Computed values

According to PET-OMAD-S (machine-learned potential), intermetallic Mg2Zn3Al in R-3m ((0001) plane strained biaxially by +0.8%) has a total energy per atom referenced to zero strain of 0.773 meV atom⁻¹ and a direction-averaged in-plane stress σip (positive for tension) of 0.942 GPa.
At the DFT (r2SCAN) level, MgCdGe2P3As in P1 (+1.5% [010] uniaxial strain) shows a total energy per atom referenced to zero strain of 1.132 meV atom⁻¹ and a uniaxial stress (+ tensile, − compressive) of 1.071 GPa.
At the GAM level, MgSe in P42/mnm (+1.6% biaxial strain in the (100) plane, other dimensions held) shows a total energy per atom referenced to zero strain of 3.959 meV atom⁻¹ and a direction-averaged in-plane stress σip (positive for tension) of 1.391 GPa.
According to CHGNet 0.3.0 (machine-learned potential), intermetallic TiFe2Co2Au in Imm2 (+2% biaxial strain in (001), no Poisson relaxation) has a total energy per atom referenced to zero strain of 9.518 meV atom⁻¹ and a direction-averaged in-plane stress σip (positive for tension) of 5.537 GPa.
According to DFT-PBEsol, CdBe2S2Se in Imm2 (-1.6% [100] uniaxial strain) has a total energy per atom referenced to zero strain of 1.584 meV atom⁻¹ and a uniaxial stress (+ tensile, − compressive) of -1.795 GPa.
At the DFT (r2SCAN) level, RbO2Cl in Cmcm (+5.4% [001]/[100] shear strain) shows a total energy per atom referenced to zero strain of 1.044 meV atom⁻¹ and a τ_shear of 0.311 GPa.
At the DFT-PBEsol level, Mg2STe in P3m1 (-1% [0001] uniaxial strain) shows a total energy per atom referenced to zero strain of 0.391 meV atom⁻¹ and a uniaxial stress (+ tensile, − compressive) of -0.451 GPa.
According to DFT-PBEsol, LiNbO3-type magnesium metatitanate (+1% [11-20] uniaxial strain) has a total energy per atom referenced to zero strain of 0.768 meV atom⁻¹ and a uniaxial stress (+ tensile, − compressive) of 2.432 GPa.